Simulation summary

1. rhombohedral Hf2MoMn3 in R-3m: r²SCAN on-site magnetic moment m_Hf -0.48 Bohr magnetons, on-site magnetic moment m_Mo -0.64 Bohr magnetons, on-site magnetic moment m_Mn 2.17 Bohr magnetons
2. ThPuO4 in R-3m: r²SCAN on-site magnetic moment m_Pu 3.67 Bohr magnetons
3. NbV5Fe6 in Cmmm: r²SCAN on-site magnetic moment m_Nb -0.39 Bohr magnetons
4. rhombohedral Cr4PuSe8 in R-3m: r²SCAN on-site magnetic moment m_Pu 4.58 Bohr magnetons